First-principles data

RbZr₂N₃ (P3̄m1) by HSE06 hybrid DFT => net spin moment 0.0 μB per atom
Hf2ZrN4 (Cmcm) by r2SCAN meta-GGA => net spin moment 0.0 μB per atom
LiMgP₇ (P2₁3) by r2SCAN+rVV10 => net spin moment 0.0 μB per atom
Ac₃NbO₇ (Cmm2) by r2SCAN meta-GGA => net spin moment 0.0 μB per atom